First-principles data

* amorphous SiO2 with 4.1×10¹⁴ OH/cm², reaction O-H* + Ru(cymene)(chd) → O-Ru(cymene)(chd·H)* (Ru(cymene)(chd) = (1,3-cyclohexadiene)(p-cymene)ruthenium) at a full inhibitor layer of bis(dimethylamino)dimethylsilane (bound by SiMe2(NMe2)2 + H* → SiC4H12N* + C2H7N; 2.1 per nm²), less one molecule per cell,, 1.45 nm² periodic slab model: optB88-vdW//r2SCAN+rVV10 (remark: not checked against measurements; one patch of a glass that a learned potential made; the reference layer relaxed to a lower form; the slab has a lower form) transition-state energy relative to the separated reactants -0.51 eV, activation barrier relative to the adsorbed state 0.78 eV, transition-state energy difference between the inhibited and uninhibited surfaces (inhibited − uninhibited, each at its best site) 0.47 eV, energy of the adsorbed products relative to the separated reactants -0.72 eV